Computed values

When Ag3Au2Bi2 in C2/m is calculated with r²SCAN, the Ag 4d partial density of states at the Fermi level per eV per Ag atom is 0.041, the Au 5d partial density of states at the Fermi level per eV per Au atom is 0.075, the Bi 6s partial density of states at the Fermi level per eV per Bi atom is 0.023 and the Bi 6p partial density of states at the Fermi level per eV per Bi atom is 0.56.

We ran r2SCAN+SOC on monoclinic C12H12ClNO5 in No. 4 and found that its valence-band spin splitting is 1 meV and its spin splitting of the conduction band is 0.00 meV.

When orthorhombic Sc2ZnAs in No. 38 is calculated with r²SCAN, the interband part of Im ε(ω) at a photon energy of 0.5 eV is 58, the interband part of Im ε(ω) at a photon energy of 0.75 eV is 28, the interband part of Im ε(ω) at a photon energy of 1 eV is 15, the interband part of Im ε(ω) at a photon energy of 1.25 eV is 11, the interband part of Im ε(ω) at a photon energy of 1.5 eV is 11 and the interband part of Im ε(ω) at a photon energy of 2 eV is 8.7.

When orthorhombic HfNiGa2 in No. 63 is calculated with r²SCAN, the mean interband ε″ (800–2500 nm) is 25.

We ran r²SCAN on orthorhombic Sr3Zn2In in No. 65 and found that its formation energy per atom is -0.3 eV/atom.

When monoclinic Ca2CrTaO6 in No. 14 is calculated with r2SCAN+U, the effective hole mass parallel to b is 2.7 m_e and the a-axis hole effective mass is 2.7 m_e.

We ran r²SCAN on rhombohedral KAc(SeO3)2 in No. 148 and found that its calculated energy band gap is 4.8 eV.

We ran HSE on monoclinic Cu2CdIn2Se5 in No. 8 and found that its calculated energy band gap is 0.6 eV.

We ran r²SCAN on tetragonal K2AcReN4 in No. 82 and found that its principal EFG component Vzz at the Ac site is 46.9 ×10²¹ V/m², its Ac quadrupolar asymmetry parameter ηQ is 0.00, its principal EFG component Vzz at the Re site is 11.0 ×10²¹ V/m², its Re quadrupolar asymmetry parameter ηQ is 0.00, its magnitude of the Re quadrupole coupling constant is 517 MHz and its highest-frequency Re NQR line is 155 MHz.

When La7PCl12 in R-3 is calculated with r2SCAN+SOC, the valence-band spin splitting is 0.00 meV, the valence-band spin-splitting constant is 0.00 eV Å, the spin splitting of the conduction band is 0.00 meV and the SOC-induced spin-splitting parameter α (conduction band) is 0.00 eV Å.

We ran r²SCAN on trigonal Y3PtZn2 in No. 164 and found that its Fermi-level density of states g(EF) in the presence of SOC is 0.56 per eV per atom and its atomisation energy per atom including spin-orbit effects is 4.08 eV/atom.

When monoclinic Ba2Ag2Se3 in No. 12 is calculated with r2SCAN+rVV10, the bulk elastic modulus is 47 GPa.